Calculated properties

| compound | symmetry | case | functional | result |
|---|---|---|---|---|
| RhRuZr₄ | P4/mmm | neutral vacant rhodium site (Va_Rh), 24-atom host supercell | HSE06 | density of states within about 0.4 eV of the Fermi level 0.626 states/eV per atom |
| O₃PbRb₂ | Pnma | (100) face, 9.1 Å thick | r2SCAN | electron affinity 3.70 eV |